Crystal  System  Method  Remark  Energy gain per atom on clustering of isolated adatoms (positive if clustering is favorable) [eV]
Sb_4/SiO2(101) (α-cristobalite, 2.4 OSiMe3 nm⁻², 2.4 OH nm⁻²)  minimum-energy configuration found, non-reacted with the surface  HSE06+D3(BJ)//r2SCAN+rVV10  the same calculation in r2SCAN+rVV10 missed its lab check; an atom lies within the surface; may include a change of the surface itself; includes the cost of raising sunken adatoms to the surface  2.07